Calculated properties

Within PBE0-D3(BJ)//ωB97X-D3(BJ), the entrance-channel complex of the gas-phase Sn(CH3O)2Cl2 + CH3OH → Sn(CH3O)3Cl + HCl protolysis (singlet state) (remark: not checked against measurements) is found to have an enthalpy at 298 K relative to the separated reactants of -51.0 kJ/mol. One impact of a neutral 50 eV Ar atom on H-passivated Si(111) (one H per top Si) after 5.2 per nm² of H-to-F exchange (projectile launched perpendicular to the surface, aimed to miss fluorine at height 1.6 Å by 1.28 Å and silicon at depth 0.1 Å by 1.25 Å, 0 K substrate, negative depths lie above the highest host atom) was studied in r²SCAN molecular dynamics (remark: one trajectory, not a mean), where its gain in potential energy (at 27.3 fs) equals 6.26 eV, its gain in potential energy (at 32.3 fs) equals 10.43 eV, its gain in potential energy (at 60.4 fs) equals 24.83 eV, its gain in potential energy (at 130.7 fs) equals 34.03 eV, its gain in potential energy (at 351.2 fs) equals 25.38 eV and its gain in potential energy (at 553.8 fs) equals 19.19 eV. Within HSE06 on r²SCAN geometries, an O atom (bonded to 2 Ga and 1 Zn; 3.01 Å from the defect) at interstitial H (charge -1; as a hydroxyl; nearest metals Zn at 2.5 Å, Ga at 2.5 Å, Zn at 2.5 Å, Ga at 2.6 Å and Ga at 3.0 Å) in amorphous gallium zinc oxide with an atomic Ga:Zn ratio of 1:1 (remark: such values missed their lab check; a learned potential made the glass; metals trap two of the electrons; includes a lasting rearrangement of the glass) is found to have a quadrupole coupling C_Q of ¹⁷O of 6.22 MHz. A surface Mg atom (bonded to 5 O, and to N of the adsorbate; 0.1 Å above the adsorbate-free surface's top heavy atom; Mg-O 2.07 to 2.22 Å, Mg-adsorbate N 2.18 Å; one of 2 alike) beside intact adsorbed W(NtBu)2(NMe2)2 on bare MgO(100) (coverage 0.57 per nm²) was studied in HSE06 ΔSCF on r²SCAN+rVV10 geometries (remark: its lab check passed, but had no case like this), where its core-level Mg 2p3/2 binding-energy shift (relative to the substrate's own line) equals 0.21 eV. An O atom (bonded to 2 In and 2 Zn; 3.62 Å from the defect) at interstitial H (charge +1; as a hydroxyl; nearest metals Zn at 2.5 Å, Zn at 2.5 Å, Zn at 2.5 Å, Zn at 2.6 Å and Zn at 2.8 Å) in non-crystalline In–Ga–Zn oxide with [In]:[Ga]:[Zn] = 5:1:6 was studied in LAK on r²SCAN geometries (remark: such values missed their lab check; a learned potential made the glass; includes a lasting rearrangement of the glass), where its quadrupole coupling C_Q of ¹⁷O equals 4.14 MHz. A gain peak (mostly the antisymmetric C-H stretch of CH3 bonded to N; the higher in wavenumber of 2 such) in the infrared difference spectrum (after less before, reacting groups only, field normal to the surface, 20 cm-1 line width) of the step Si-H* + Hf(NMe2)4 → Si-Hf(NMe2)3* + HNMe2 on 4H-SiC(0001), with one H on each top Si atom (1.0 nm² cell) was studied in r²SCAN+rVV10 (remark: the product may have lower forms), where its harmonic wavenumber equals 3070 cm-1. Within r²SCAN-D4//ωB97X-D3(BJ), the gas-phase dissociative ionization e⁻ + Mg(SiMe3)Cl → Mg(SiMe3) + Cl⁺ + 2 e⁻ (remark: not checked against measurements) is found to have a thermochemical threshold energy at 0 K of 17.86 eV. Within DFT-PBEsol, ceric oxide (CeO2) (Fm-3m, no. 225) (C1 (fluorite) structure, fully relaxed tensile deformation in the [100] direction) (remark: not checked against measurements; in r2SCAN an instability sets in before the peak) is found to have an engineering tensile strain at the peak stress of 47.5 %. Within r²SCAN molecular dynamics, one impact of a neutral 5 eV H atom on adsorbate-free Ru(0001) (incidence along the surface normal, lateral distance 0.77 Å to an Ru atom at the top and 1.30 Å to an Ru atom 2.0 Å below the top, slab temperature 0 K) (remark: not checked against measurements; the error in the total energy is over a tenth of the energy lost; one trajectory, not a mean; leaves out the loss to the electrons, which may be larger) is found to have a kinetic energy of the reflected H of 4.78 eV and a share of its energy that the reflected H keeps of 95.6 %. An ordered alloy with Bi substituting for 1 of 8 N atoms in aluminium nitride (AlN) (P6_3mc, no. 186) (hexagonal wurtzite, P3m1-symmetric Al8N7Bi cell with no net charge, shear deformation in the (10-10)[-12-10] system, otherwise stress-free) was studied in DFT-r2SCAN, where its volume change (at 15.5% shear strain) equals -0.4 % and its volume change (at 17.5% shear strain) equals -0.4 %. Within BEEF-vdW on rev-vdW-DF2 geometries, an ordered monolayer of the carboxylic acid C13H10O2 (R-COOH → RCOO* + ½ H2, R = biphenyl-4-yl) on bare Co(0001) (remark: this kind of calculation missed its lab check) is found to have a packing density with the lowest energy per molecule (out of 3.17, 3.81 and 4.76) of 3.81 molecules/nm². Within HSE06 on r²SCAN geometries, an O atom (bonded to 3 In and 1 Zn; 2.64 Å from the defect) at interstitial H (charge -1; as H on metal; nearest metals In at 1.8 Å, Zn at 2.2 Å, In at 2.8 Å, In at 3.2 Å and In at 3.2 Å) in non-crystalline In–Ga–Zn oxide with [In]:[Ga]:[Zn] = 10:1:1 (remark: such values missed their lab check; a learned potential made the glass; usually not the lowest form at this charge; includes a lasting rearrangement of the glass) is found to have a quadrupole coupling C_Q of ¹⁷O of 1.93 MHz. Within r²SCAN with HSE06 band edges, Cu at the Nb position (CuNb) in ferroelectric lithium metaniobate (remark: less sure for a partly filled d or f shell; the host's gap is unsure; this method missed its lab check) is found to have a transition level above valence band (-2/-3) of 2.65 eV, a transition level below conduction band (-2/-3) of 2.38 eV, a transition level above valence band (-3/-4) of 3.85 eV and a transition level below conduction band (-3/-4) of 1.18 eV. Within DFT-r2SCAN, an O atom (neighbours Ga at 1.84 Å (which has 4 O), Zn at 1.97 Å (4 O), In at 2.19 Å (5 O); 3.22 Å from the defect) at an O vacancy holding one H (charge 0; as H on metal; the missing O was bonded to 2 In and 2 Zn; nearest metals In at 1.9 Å, Zn at 2.2 Å, In at 2.3 Å, Zn at 2.3 Å and In at 3.3 Å) in non-crystalline In–Ga–Zn oxide with [In]:[Ga]:[Zn] = 4:2:3 (remark: not checked against measurements; a learned potential made the glass; this form is never the stable one in HSE06) is found to have an isotropic ¹⁷O hyperfine coupling of -83.0 MHz, a principal ¹⁷O hyperfine value (smallest in size) of -68.0 MHz, a principal ¹⁷O hyperfine value (middle in size) of -69.0 MHz and a principal ¹⁷O hyperfine value (largest in size) of -111 MHz. Within r²SCAN+rVV10, the band of the antisymmetric Si-O stretch of O bonded to two Si (one mode per cell) at the reacting site before the step O-SiMe3* + ZrCp(NMe2)3 → O-Zr(C5H5)(NMe2)2* + SiMe3(NMe2) (earlier: SiMe3(NMe2) binds at O-H and loses NMe2 as HNMe2) on SiO2(101) (α-cristobalite, 4.9 single silanols/nm²) (A_cell = 1.6 nm²) is found to have a mean length of the stretching bonds of 1.626 Å and a Cartesian force constant between the bond's two atoms (along the bond) of 25.6 eV/Å². Within ωB97M-V/SMD//B3LYP-D4, the aqueous cleavage of the Ge-Ge bond of GeH3-GeH3 (a cluster model of germanium) by water (helped by H3PO4) (3 further explicit waters, etchant at 1 mol/L, direct path with no adduct) (remark: this method missed its lab check; the change with temperature is unreliable; ωB97M-V's barriers for Ge and SiGe are far above those from measured etch rates) is found to have a Gibbs energy barrier at 80 °C (largest rise from the reactants or any minimum reached first) of 187.0 kJ/mol, a log10 of the Eyring rate per bond in s⁻¹ (80 °C, 1 mol/L of etchant) of -14.8, a Gibbs energy barrier at 160 °C (largest rise from the reactants or any minimum reached first) of 201.6 kJ/mol and a log10 of the Eyring rate per bond in s⁻¹ (160 °C, 1 mol/L of etchant) of -11.4. Ag at the Si position (AgSi) in zinc-blende Si0.5Ge0.5 (F-43m, no. 216) (an ordered alloy, charge 0, spin 1/2, about Cs symmetry, nucleus: Si with 4 Ge at 2.40 to 2.42 Å, 2.4 Å from the atom with the most spin, mean of 2 alike) was studied in PBEsol on HSE06 geometries (remark: not the lowest state that a search found; not HSE06's ground state; may be spin-contaminated; sensitive to the k-mesh; rough, as it's sensitive to the k-mesh; the isotropic part lacks core polarization), where its isotropic ²⁹Si hyperfine coupling a equals 5.52 MHz and its axial ²⁹Si hyperfine coupling b (A∥ = a + 2b) equals 1.20 MHz. Within HSE06 ΔSCF on HSE06+D3(BJ) geometries, an O atom (bonded to 3 Hf at 2.04 to 2.16 Å; 3.1 Å from the defect's centre; 6.1 Å into the amorphous HfO2 from the other interface) at an O vacancy (charge 0; 6.4 Å into the amorphous HfO2 from the interface) in a stack of amorphous HfO2 on monolayer WSe2 (remark: atoms' shifts narrowly missed their lab check; one small model of the interface) is found to have a core-level O 1s binding-energy shift (relative to the same atom without the defect) of -0.06 eV. Within rev-vdW-DF2, the reaction H2* + I* → HI* + H* on Al/Cu-terminated η2-CuAl(001) (axes b < c < a) (remark: this method missed its lab check) is found to have an activation barrier from the separately adsorbed reactants of 1.40 eV. One impact of a neutral 25 eV Kr atom on fluorinated monoclinic HfO2(-111) surface with 18.3 F atoms per nm² (projectile launched perpendicular to the surface, aimed to miss fluorine at height 1.0 Å by 1.14 Å and hafnium at depth 0.5 Å by 1.30 Å, 0 K substrate, negative depths lie above the highest host atom) was studied in r²SCAN molecular dynamics (remark: the total energy wasn't well conserved; one trajectory, not a mean), where its gain in potential energy (at 55.2 fs) equals 11.84 eV, its gain in potential energy (at 74.2 fs) equals 13.80 eV, its gain in potential energy (at 134.2 fs) equals 13.60 eV, its gain in potential energy (at 181.8 fs) equals 11.18 eV, its gain in potential energy (at 205.8 fs) equals 9.48 eV and its gain in potential energy (at 253.8 fs) equals 8.30 eV. Within HSE06 on r²SCAN+rVV10 geometries, Ga-substituted polar orthorhombic ZrO2 with Ga on 6.25% of cation sites and 1.56% of the O sites vacant to compensate it ((111) film, -1% biaxial strain, Zr30Ga2O63 SQS cell, homogeneous polarization switching via the tetragonal phase) (remark: not checked against measurements; the polar phase is strongly distorted; the reversed state isn't stable) is found to have a barrier to reach the tetragonal phase of 3.6 meV per formula unit. S on O's site next to a vacancy of O in β-Ga2O3 (C2/m) (on the O site with 3 Ga neighbours at a mean 1.91 Å and the O site with 3 Ga neighbours at a mean 1.87 Å, net spin 1 μB at charge +1 and 0 μB at charge 0, in a metastable form at charge +1) was studied in HISS (remark: one charge is never the lowest (negative U); the host also self-traps holes; such values missed their lab check), where its vertical emission energy if radiative (hole capture at charge 0) equals 1.42 eV and its vertical photoionization energy (hole release from charge +1) equals 4.11 eV. Sc-substituted polar orthorhombic Hf0.75Zr0.25O2 with Sc on 12.5% of cation sites and 3.12% of the O sites vacant to compensate it (cell and ions relaxed to zero stress, single Hf21Zr7Sc4O62 SQS cell, single-domain state, 1 along the long axis, 3 along P measured from the fluorite phase) was studied in DFT-HSE06 (remark: not checked against measurements; functionals disagree widely), where its piezoelectric constant e33 equals -0.55 C/m². A Cl atom (in Cl2OV; bonded to V; one of 2 alike) of the adsorbed product of the step N-H* + VOCl3 → N-VOCl2* + HCl on β-Si3N4(0001) surface with 6.0 NH2 and 6.0 NH groups per nm² (areal coverage of 0.67 per square nanometer) was studied in PBEsol ΔSCF on r²SCAN+rVV10 geometries (remark: its lab check passed, but had no case like this; the product may have lower forms; less sure, as electrons probably drifted into a level that the hole pulls down), where its core-level Cl 2p3/2 binding energy (from the vacuum level of the adsorbate-free surface, calibrated to one measured line) equals 203.21 eV. bismuth cluster (n = 5) on a monolayer WS2 support (energetically preferred 3D or upright adsorption geometry) was studied in r²SCAN+rVV10, where its shortest Bi-Bi distance within the cluster equals 2.97 Å, its shortest distance to a surface S atom equals 3.43 Å, its net Bader charge on the cluster equals 0.26 e, its net Hirshfeld spin moment on the cluster equals 0.8 μB and its adhesion energy against the free cluster frozen in this shape (positive if bound) equals 0.89 eV. Within DFT-PBEsol, Si substituting for Ti at the coincidence interface of C54 TiSi2(001) with N-terminated wurtzite AlN(000-1) (one antisite atom per 0.79 nm², matched at 4:9 surface cells, rotated by 0.1°, AlN strained by 2.5% and 1.9%, with a the shortest axis and c the longest) (remark: not checked against measurements; an idealized interface, with no sites tried inside the AlN) is found to have a segregation energy from a substitutional site in bulk TiSi2 (negative if bound) (most stable site) of -2.82 eV. Al-terminated NiAl(100) with an adlayer of Cl atoms (lateral cell area: 1.0 nm²) was studied in optB88-vdW//rev-vdW-DF2 (remark: not checked against measurements), where its mean formation energy per adsorbate (1.0 per nm², against Cl2(g)) equals -2.95 eV, its mean formation energy per adsorbate (3.0 per nm², against Cl2(g)) equals -2.95 eV, its mean formation energy per adsorbate (5.0 per nm², against Cl2(g)) equals -2.92 eV, its mean formation energy per adsorbate (7.0 per nm², against Cl2(g)) equals -2.86 eV, its mean formation energy per adsorbate (8.0 per nm², against Cl2(g)) equals -2.83 eV and its mean formation energy per adsorbate (9.0 per nm², against Cl2(g)) equals -2.79 eV. Within PBEsol on HSE06 geometries, F on O's site next to a vacancy of O in HfSiO4 (I41/amd) (charge 0, spin 1/2, about Cs symmetry, nucleus: Hf with 7 O at 2.08 to 2.27 Å, 2.98 Å from the atom with the most spin) (remark: hardly checked against measurements for such a metal; this charge is never the stable one; the orbital term is left out, and may be large; the isotropic part lacks core polarization) is found to have an isotropic ¹⁷⁷Hf hyperfine coupling a of 47.8 MHz and an axial ¹⁷⁷Hf hyperfine coupling b (A∥ = a + 2b) of 2.87 MHz. Within PBEsol on HSE06 geometries, a defect pair of Ga at the Hf position and the O vacancy (GaHf–VO) in ordered Hf0.5Zr0.5O2 (Pc, no. 7) (polar orthorhombic phase, Hf and Zr in alternate (001) planes, charge -2, spin 1/2, on the O site with 2 Hf and 1 Zr at a mean 2.11 Å, about C1 symmetry, nucleus: Ga with 2 O at 1.97 to 2.04 Å, part of the defect, 3.05 Å from the atom with the most spin) is found to have a quadrupole coupling eQVzz/h of ⁶⁹Ga of -35.6 MHz and a net spin on the atom (in its Voronoi cell) of 0.210 electrons. Within optB88-vdW//rev-vdW-DF2, CHC* dissociation into CH* and C* on the Al/Ru-terminated RuAl(110) surface (remark: the same calculation in rev-vdW-DF2 missed its lab check) is found to have an activation barrier from the adsorbed reactant of 1.20 eV. the aqueous conversion of [Fe(C7H4O3)(H2O)4]⁺ (octahedral, sextet, ligand bound by 1 carboxyl O and 1 phenolic O) to [Fe(C7H5O3)(OH)(H2O)3]⁺ (octahedral, sextet, ligand bound by 1 carboxyl O and 1 phenolic O, protonated at carboxyl O) (balanced by liquid water; ligand, in any protonation state: salicylate) was studied in PBE0-D3(BJ)/SMD//B3LYP-D4 with no outer waters (remark: not checked against measurements), where its standard Gibbs energy change at 25 °C equals 20.7 kJ/mol. Within optB88-vdW//rev-vdW-DF2, the reaction Mo(PhEt)2* → Mo(cyclo[C(CHCH3)CHCHCHCHCH])(PhEt)* + H* on Mo(110) precovered with 9.1 CO per nm² (1.75 nm² cell, PhEt: ethylbenzene) (remark: the same calculation in rev-vdW-DF2 missed its lab check on clean surfaces' barriers; includes a transfer of charge that depends on the cell, and is probably overstated) is found to have an activation barrier from the adsorbed reactant of 1.03 eV.